rVV10 predicts that TiSn2S4Te2 (Cm) has a mean Ti–neighbor distance (5 nearest neighbors) of 2.484 angstrom and a mean Sn–neighbor distance (5 nearest neighbors) of 2.782 angstrom. rVV10 gives Ti2SnS4Te2 (Cm) a mean Ti–neighbor distance (5 nearest neighbors) of 2.558 angstrom and a mean Sn–neighbor distance (5 nearest neighbors) of 2.637 angstrom. r²SCAN gives HfTiMo2N2 (Imma) a mean Ti–neighbor distance (5 nearest neighbors) of 2.197 angstrom.